Computed values

- La<sub>3</sub>Sn<sub>4</sub>(010) slab (space group No. 63): r2SCAN r2SCAN-calculated energy of nondissociative adsorption of H<sub>2</sub>O -0.89 eV
- Ti<sub>2</sub>TaSi<sub>2</sub>(211) slab (space group No. 127): r2SCAN r2SCAN-calculated energy of nondissociative adsorption of H<sub>2</sub>O -1.29 eV